- Li3VOF5 (P1, triclinic), Cr(V) center, site fraction 1/4: HSE06 (remark: doubtful) calculated width of the largest electronic gap close to E_F 2.866 eV
- Ca4MgTe3S2 (Imm2, orthorhombic): PBEsol (remark: doubtful: the cell and its end members may not have kept one structure) alloy formation enthalpy from the Immm parent compounds Ca4MgS5 and Ca4MgTe5 57.52 meV/atom
- GeSSe (Pccm, orthorhombic): MN15-L hole effective mass (harmonic mean over directions) 2.397 m_0
- LaCoGeN (P4/nmm), (100) surface, 5.7 Å film: MACE-MPA-0 (machine-learned potential) E_surf 1.41 J/m^2
- V2NbMoS8 (Imm2), Cd substituting for V, 1 in 4: PBEsol+DMFT largest screened d-shell local moment in the paramagnetic phase 0.679 μ_B, instantaneous d-shell moment (maximum over sites) 1.873 μ_B
- Cr2O3 (Immm, orthorhombic): PBEsol+DMFT (remark: not the ground state) calculated E_g 2.01 eV [expt.: Cr2O3 (R-3c): band gap = 3.4 eV]
- AgZn2InS4 (I-42m, tetragonal): AM05 calculated width of the largest electronic gap close to E_F 1.063 eV, calculated HOMO-LUMO energy gap ΔE_HL 1.063 eV [expt.: Ag0.5In0.5ZnS2 (alloy): optical gap = 1.95 eV (solid solution of ZnS and AgInS2)]
- Mn3Ir (Pm-3m, cubic): AM05 density of states N(E) averaged over approximately E_F ± 0.4 eV 1.721 states/eV per atom, spin polarisation of the electronic states near the Fermi level 2.89 %, largest local magnetic moment (spin contribution) 3.106 μ_B [expt.: ordered moment = 2.6 μB (L12 (AuCu3 type), for Mn)]
- CsMg2Zn2As3 (P-4m2, tetragonal), Ba(Cs) center, site fraction 1/4: HSE06 calculated width of the largest electronic gap close to E_F 1.374 eV, calculated HOMO-LUMO energy gap ΔE_HL 0.000 eV
- CoB2SnO6 (R-3, rhombohedral): r²SCAN+rVV10 calculated width of the largest electronic gap close to E_F 1.895 eV, calculated HOMO-LUMO energy gap ΔE_HL 1.895 eV
- Cs2ThI6 (P-3m1, trigonal): PET-MAD-S 1.6+D3(BJ) (machine-learned potential) isotropic shear modulus μ (Hill approximation) 3.76 GPa, Young's modulus (Voigt–Reuss–Hill average) 10.09 GPa, stiffness matrix element C11 21.17 GPa, stiffness matrix element C12 7.12 GPa, stiffness matrix element C13 5.22 GPa, stiffness matrix element C33 19.30 GPa
- (010)-oriented Ca3PdCu surface (P21/m, monoclinic), 4.2 Å thin film: r²SCAN+SOC density of states N(E) averaged over approximately E_F ± 0.2 eV 0.627 states/eV per atom
- (010)-oriented IrPdSi2 surface (Pmc21, orthorhombic), 12.1 Å thin film: HSE06 density of states N(E) averaged over approximately E_F ± 0.2 eV 0.149 states/eV per atom
- Y2RhNiAl, (100) film, about 8 Å thick (on the ordered crystal's own axes): PBEsol+DMFT largest screened d-shell local moment in the paramagnetic phase 0.058 μ_B, instantaneous d-shell moment (maximum over sites) 1.171 μ_B, quasiparticle mass enhancement 1.074
- CaSn2S3 (I4/mmm), (110) surface, 8.6 Å film: PET-OMAD-S (machine-learned potential) E_surf 0.34 J/m^2
- Zn2CdInGa2 (P4mm, tetragonal): vdW-DF3-opt2 volume per atom 19.4 Å^3/atom
- ZrCu9Zn2 (C2/m, monoclinic), Zr(Zn)^× center, 36-atom cell, chemical potentials of the pure elements: PBEsol defect formation enthalpy ΔH_f -1.14 eV
- CrRh2Sn (P4/mmm, tetragonal), Co(Cr) center, site fraction 1/8: r2SCAN unit-cell parameter a 4.157 Å, cell length c 3.532 Å, average distance from the impurity site to the 12 nearest atoms 2.785 Å, relative change in volume per atom -0.489 %
- In6AlAs4Sb3 (Cm), Mg substituting for In (site 3 of 6), 1 in 18: r2SCAN ΔE_sub -0.05 eV
- Hf2CoSn (P21/m): SevenNet-0 (machine-learned potential) (remark: doubtful: it relaxed to a cell whose proportions differ from the given one's by over 8%; without LO-TO splitting) highest phonon wavenumber at q = 0 (without LO–TO splitting) 175 cm^-1
- (100)-oriented VMoRu surface (P4/nmm, tetragonal), 7.5 Å thin film: r2SCAN density of states N(E) averaged over approximately E_F ± 0.2 eV 0.899 states/eV per atom
- TiNi8 (I4/mmm, tetragonal): PBEsol formation enthalpy -0.21 eV per atom
- ScAlGe (P4/nmm), (100) surface, 7.7 Å film: HSE06 (remark: doubtful: it includes the strain energy of another functional's geometry) E_surf 1.17 J/m^2
- BeTi (Pm-3m, cubic), Cu(Ti) center, site fraction 1/32: r²SCAN+rVV10 calculated HOMO-LUMO energy gap ΔE_HL 0.000 eV